First-principles data

crystal, case, method, Wiberg bond order from Pt to I, lowest Wiberg bond order from Pt to water, highest Wiberg bond order from Pt to water
aqueous [PtI(H2O)3]⁺, "square planar, singlet", ωB97M-V/SMD//B3LYP-D4 with no outer waters, 0.68, 0.24, 0.37